First-principles data

gaseous TiCl4(PH3)⁻ (doublet, in loosely held pieces, anion of: tetrachloro(phosphine)titanium) was studied in ωB97X-D3(BJ), where its shortest Ti–Cl interatomic distance equals 2.277 Å and its Ti–P distance equals 4.196 Å.